Computed values

formula	symmetry	case	theory	electron affinity [eV]
(100)-oriented VO2 surface	P-1, #2	film 13.8 angstroms in thickness	HSE06	3.66